First-principles data

Within r2SCAN, ZnGa$_2$SnN$_4$ in #25 (remark: doubtful: the gap is so narrow that the bands may be inverted) is found to have an electron effective mass of 0.08 m_e.

Li$_3$SO$_4$F in #215 was studied in r2SCAN, where its electron effective mass equals 0.68 m_e.

Within r2SCAN, ScGaF$_6$ in #148 is found to have an electron effective mass of 2.10 m_e.

Within r²SCAN+rVV10+SOC, Ba$_2$MgTe$_2$Cl$_2$ in #139 is found to have an electron effective mass of 0.52 m_e.